DFT results

| crystal | system | theory | remark | harm. freq. [cm^-1] |
|---|---|---|---|---|
| amorphous SiO2 slab bearing 4.1 OH per square nanometer of surface | band of the symmetric Si-O stretch of OH bonded to Si (mixed with the Si-O stretch of OH bonded to Si; bend of OH bonded to Si; one mode per cell) at the reacting site before the step O-H* + SiMe3Cl → O-SiMe3* + HCl, in-plane cell area of 1.5 nm² | rev-vdW-DF2 | such values missed their lab check in r2SCAN+rVV10; one small patch, and a learned potential made the glass | 945 |